Relaxed structures from a DFT study of As on Sb's site in BiSbTe3 (P2/m)

They can include metastable forms and reference structures, such as a clean host or a free molecule. Learned potentials proposed many of the starting structures, and made any amorphous part.

A periodic cell (AsBi10Sb9Te30), relaxed in r2SCAN+rVV10 with forces of up to 0.14 eV/Å left:
50
Lattice="-7.5259 8.6777 0.0044 5.0161 4.3389 10.3884 2.5098 8.6777 -10.3928" pbc="T T T"
Sb 1.279 10.858 -8.42
Bi -2.522 13.04 -8.362
Te 0.101 8.672 -6.722
Te 0.107 13.029 -6.731
Te 3.724 10.855 -6.648
Te -3.842 15.216 -6.63
Te -1.202 6.503 -3.769
Te -1.224 15.183 -3.765
Te -1.057 10.837 -3.666
Te -5.09 13.033 -3.688
Te 2.347 8.832 -3.601
Te 2.35 12.877 -3.595
Sb 1.222 6.511 -1.981
Bi -2.474 8.659 -2.016
Sb -6.283 10.834 -2.013
As 1.238 10.815 -1.997
Bi -2.473 13.006 -2.021
Bi 5.02 12.978 -2.025
Sb 1.217 15.134 -1.982
Bi -2.511 17.361 -2.021
Te 0.009 4.345 -0.022
Te -3.759 6.511 -0.011
Te 0.036 8.725 -0.045
Te -3.763 10.844 -0.007
Te 3.708 10.844 -0.036
Te 0.038 12.967 -0.029
Te -3.753 15.186 0.001
Te 3.756 15.189 -0.008
Te 0.01 17.354 -0.021
Bi 2.502 4.352 2.02
Sb -1.224 6.532 1.96
Bi -5.026 8.693 2.023
Bi 2.509 8.69 2.031
Sb -1.23 10.852 1.983
Sb 6.276 10.858 1.956
Bi 2.502 13.026 2.025
Sb -1.218 15.171 1.957
Te 5.127 8.647 3.657
Te -2.416 8.665 3.676
Te -2.41 13.004 3.674
Te 1.204 6.499 3.758
Te 1.216 10.848 3.762
Te 1.234 15.195 3.76
Te 3.79 6.487 6.614
Te -3.714 10.839 6.623
Te -0.093 8.664 6.692
Te -0.068 13.034 6.691
Bi 2.51 8.655 8.342
Sb -1.258 10.829 8.376
Te -2.504 13.014 10.378

A periodic cell (AsBi20Sb19Te60), relaxed in r2SCAN+rVV10:
100
Lattice="10.0357 4.3389 -10.3972 -2.5098 13.0166 10.3928 12.5419 4.3389 10.384" pbc="T T T"
Te 7.595 4.335 -6.703
Te 11.222 6.505 -6.641
Te 13.859 6.503 -3.752
Te 6.483 6.499 -3.664
Te 9.894 4.463 -3.601
Te 9.899 8.535 -3.599
As 8.766 6.496 -2.051
Bi 5.055 4.332 -2.003
Sb 16.295 6.502 -2.004
Bi 12.543 8.652 -2.006
Sb 8.751 10.814 -1.964
Te 3.767 2.169 -0.001
Te 7.555 4.385 -0.02
Te 3.761 6.504 0.013
Te 11.238 6.506 -0.019
Te 7.552 8.633 -0.014
Te 15.047 8.678 -0.001
Te 18.81 10.842 -0.013
Te 11.294 10.854 0.022
Te 7.53 13.005 0
Te 15.051 13.017 -0.003
Te 11.29 15.181 0.001
Bi 2.494 4.333 2.042
Bi 10.024 4.339 2.04
Sb 6.283 6.507 2.01
Sb 13.784 6.506 1.977
Bi 10.025 8.675 2.045
Bi 17.547 8.673 2.029
Sb 6.295 10.818 1.979
Sb 21.334 10.846 1.982
Sb 13.811 10.851 2.011
Bi 17.548 13.014 2.023
Sb 6.282 15.185 2.002
Sb 13.809 15.188 2
Bi 10.025 17.352 2.031
Bi 2.488 8.667 2.051
Bi 10.021 13.018 2.051
Te 5.088 4.343 3.698
Te 16.225 6.509 3.743
Te 5.085 8.679 3.701
Te 12.615 8.683 3.7
Te 5.092 13.008 3.684
Te 12.613 13.035 3.706
Te 20.136 13.016 3.683
Te 12.621 17.381 3.68
Te 1.176 6.492 3.782
Te 8.715 6.512 3.774
Te 8.713 10.85 3.766
Te 16.261 10.851 3.767
Te 8.705 15.21 3.776
Te 16.242 15.187 3.758
Te 3.809 6.485 6.636
Te 11.355 6.501 6.629
Te 3.827 10.834 6.63
Te 11.357 10.842 6.628
Te 3.831 15.179 6.644
Te 11.337 15.194 6.631
Te 18.885 15.167 6.639
Te 7.452 4.329 6.697
Te -0.071 8.641 6.704
Te 7.454 8.669 6.696
Te 14.999 8.678 6.698
Te 7.452 13.028 6.704
Te 15 12.999 6.698
Te 14.98 17.343 6.693
Bi 10.04 13.02 8.35
Bi 10.047 4.336 8.355
Sb 6.247 6.504 8.389
Sb 13.791 6.506 8.384
Bi 2.515 8.668 8.354
Bi 10.045 8.677 8.354
Sb -1.261 10.831 8.391
Sb 6.261 10.847 8.386
Sb 13.792 10.845 8.384
Bi 2.518 13.008 8.357
Bi 17.596 13.011 8.387
Sb 6.237 15.207 8.433
Sb 13.776 15.173 8.382
Bi 17.569 17.349 8.353
Bi 10.033 17.377 8.388
Te 12.541 8.674 10.389
Te 8.779 10.846 10.39
Te -2.505 13.011 10.389
Te 5.02 13.02 10.389
Te 12.54 13.014 10.394
Te 8.778 15.184 10.398
Te 16.297 15.17 10.389
Te 12.536 17.348 10.387
Te 16.303 19.517 10.386
Sb 11.295 10.843 12.391
Bi 7.515 13.013 12.431
Sb 3.79 15.208 12.37
Sb 11.299 15.182 12.395
Bi 15.038 17.35 12.429
Te 10.1 13.018 14.092
Te 10.101 17.362 14.089
Te 6.204 15.19 14.154
Te 13.729 15.186 14.158
Te 8.844 15.17 17.022
Te 12.473 17.342 17.082

A periodic cell (AsBi10Sb9Te30), relaxed in HSE06:
50
Lattice="-7.5259 8.6777 0.0044 5.0161 4.3389 10.3884 2.5098 8.6777 -10.3928" pbc="T T T"
Sb 1.274 10.863 -8.424
Bi -2.517 13.037 -8.372
Te 0.106 8.673 -6.758
Te 0.115 13.035 -6.77
Te 3.714 10.857 -6.687
Te -3.84 15.207 -6.682
Te -1.193 6.498 -3.723
Te -5.096 13.032 -3.656
Te -1.217 15.183 -3.718
Te 2.339 8.843 -3.569
Te -1.036 10.834 -3.619
Te 2.338 12.86 -3.555
Sb 1.22 6.506 -1.972
Bi -2.472 8.654 -1.998
Sb -6.276 10.829 -2.015
As 1.237 10.809 -2.015
Bi -2.475 13.004 -2.007
Bi 5.021 12.974 -2.007
Sb 1.213 15.125 -1.973
Bi -2.511 17.364 -2.002
Te 0.011 4.35 -0.022
Te -3.757 6.51 -0.013
Te 0.035 8.72 -0.046
Te -3.762 10.843 -0.007
Te 3.712 10.846 -0.032
Te 0.035 12.974 -0.028
Te -3.748 15.184 -0.001
Te 3.756 15.191 -0.008
Te 0.011 17.35 -0.022
Sb -1.221 6.542 1.949
Sb 6.271 10.862 1.949
Bi 2.5 4.353 2.008
Bi -5.026 8.697 2.011
Bi 2.512 8.696 2.021
Sb -1.236 10.856 1.982
Bi 2.499 13.031 2.012
Sb -1.226 15.175 1.952
Te -2.409 8.668 3.645
Te 5.129 8.65 3.629
Te -2.406 13.004 3.644
Te 1.2 6.508 3.71
Te 1.207 10.852 3.722
Te 1.216 15.196 3.711
Te 3.798 6.485 6.658
Te -0.096 8.666 6.724
Te -3.709 10.84 6.669
Te -0.072 13.033 6.722
Bi 2.507 8.648 8.351
Sb -1.254 10.822 8.377
Te -2.506 13.014 10.377

A periodic cell (AsBi10Sb9Te30), relaxed in DD-RSH-CAM:
50
Lattice="-7.5259 8.6777 0.0044 5.0161 4.3389 10.3884 2.5098 8.6777 -10.3928" pbc="T T T"
Sb 1.277 10.86 -8.417
Bi -2.517 13.036 -8.357
Te 0.111 13.033 -6.756
Te 0.104 8.667 -6.739
Te 3.722 10.857 -6.658
Te -3.831 15.205 -6.659
Te -1.202 6.497 -3.75
Te -5.094 13.037 -3.678
Te -1.227 15.18 -3.746
Te 2.343 8.844 -3.583
Te -1.049 10.836 -3.642
Te 2.342 12.868 -3.569
Sb 1.223 6.51 -1.983
Bi -2.475 8.657 -2.016
Sb -6.279 10.834 -2.019
As 1.234 10.812 -2.007
Bi -2.477 13.002 -2.022
Bi 5.017 12.979 -2.023
Sb 1.216 15.133 -1.985
Bi -2.511 17.361 -2.018
Te 0.007 4.348 -0.023
Te -3.757 6.505 -0.013
Te 0.037 8.725 -0.049
Te -3.762 10.844 -0.008
Te 3.704 10.845 -0.035
Te 0.039 12.967 -0.032
Te -3.747 15.185 -0.001
Te 3.755 15.196 -0.005
Te 0.012 17.351 -0.019
Bi 2.503 4.354 2.021
Sb -1.218 6.539 1.958
Bi -5.024 8.697 2.024
Bi 2.512 8.693 2.033
Sb -1.233 10.852 1.987
Sb 6.273 10.858 1.957
Bi 2.502 13.031 2.027
Sb -1.222 15.171 1.958
Te 5.128 8.642 3.647
Te 1.21 6.507 3.736
Te -2.411 8.661 3.666
Te 1.216 10.852 3.75
Te -2.406 13.003 3.664
Te 1.225 15.195 3.737
Te 3.789 6.488 6.634
Te -3.719 10.84 6.643
Te -0.093 8.669 6.705
Te -0.072 13.036 6.702
Bi 2.507 8.649 8.338
Sb -1.259 10.825 8.372
Te -2.507 13.014 10.376
